Simulation summary

r²SCAN + T-matrix and Boltzmann transport run on 3C-carborundum (F-43m), Ga_C, charge state -1, free-carrier scattering neglected, defect concentration 1 × 10²⁰ cm⁻³ (remark: this method missed its lab check on dopants that give free carriers; may not be converged in the phonon mesh) finished: lattice thermal conductivity at 300 K with defect scattering from the mass difference only = 244 W/(m K)